Calculated properties

PdFe [Pm-3m, No. 221] by EAM (force field) (remark: not the ground state; without LO-TO splitting) => highest zone-center phonon 226 cm⁻¹